First-principles data

[r²SCAN+SOC] LaIr2GeP in P4/nmm, (100) surface, 8.3 Å film: surface energy = 1.15 J/m^2